First-principles data

Task: estimate the r²SCAN+rVV10 result for butanal adsorbed on Si(100)-(2×1), with one H on each dimer atom (coverage 0.85 per nm², intact) (remark: at best metastable, as a reacted form is lower in r2SCAN+rVV10).
Answer: shortest nonbonded distance from adsorbate C to surface H 2.59 Å